DFT results

Crystal & Space group & Case & Method & Remark & Result \\
\hline
antiperovskite Sr3SnO & - & -1% (001) biaxial strain & TPSS & - & volume 27.2 Å³/atom \\
In2CS & I-42d & - & PBEsol+D3 & - & mean electron mass 0.08 m_e \\
CsAgS3 & C2/c & +1% (001) biaxial strain & r2SCAN & doubtful & hole mass (harmonic mean over directions) 2.007 m_e \\
Hf3Ru2Ni & I4/mmm & ordered I4/mmm structure with 56% unlike-atom pairs & vdW-DF-C09 & - & calculated band gap 0.00 eV \\
CdBi2S4 & R-3m & - & HSE06+D3(BJ) & - & calculated smallest direct gap 1.415 eV \\
ScHfNO2 & I212121 & ε_biax = +2% in the (001) plane, all other strains zero & HSE06 & - & mean electron mass 0.63 m_e \\
HfZrTi2Se8 & - & sheet & HSE06 & - & calculated smallest direct gap 0.617 eV \\
KMgIrCl6 & P312 & - & r2SCAN & without LO-TO splitting & top optical phonon 326 cm-1 \\
Zr2W2N3 & C2/m & +1.6% [100] uniaxial strain & HSE06 & - & volume 12.3 Å³/atom \\
TaVSi6C8 & Pm & +3% [100] uniaxial strain & TM & - & net moment 0.05 μB/atom \\
Gd9ZnGa2 & Cmmm & - & PBEsol+U & - & net moment 5.79 μB/atom \\
D022 Ni3Al & - & - & PET-OMat-S (machine-learned potential) & - & volume 11.3 Å³/atom \\
Li2CdGeSe2Te2 & Ama2 & - & PET-OMAD-S+D3(BJ) (machine-learned potential) & - & volume 25.9 Å³/atom \\
Lu3PtAu2 & P4/mmm & - & HSE06 & - & density of states within about 0.2 eV of the Fermi level 0.471 states/eV per atom \\
TaNbW2 & Fm-3m & - & PBEsol & - & density of states within about 0.2 eV of the Fermi level 0.652 states/eV per atom; mean Fermi velocity 7.367 10⁵ m/s; shear modulus (Hill average) 83.77 GPa; Young's modulus (Hill average) 226.8 GPa; elastic constant C11 401.6 GPa; elastic constant C12 187.4 GPa \\
In2PSb & P-4m2 & 1.5 GPa & PBEsol & doubtful & density of states within about 0.2 eV of the Fermi level 0.384 states/eV per atom \\